Calculated properties

[HISS] vacant Ga site near the interface of pseudomorphic Al0.5Ga0.5N on GaN(0001), 1.6 Å into the GaN from interface 2, the N face, (000-1), of GaN against Al0.5Ga0.5N, at a site bonded to 4 N (remark: one site in one model; a metastable level in HSE06; the defect moves or rebonds away from this site; a broken-symmetry spin state; the same calculation in HSE06 missed its lab check): transition level above valence band of GaN (+2/+1) = 0.49 eV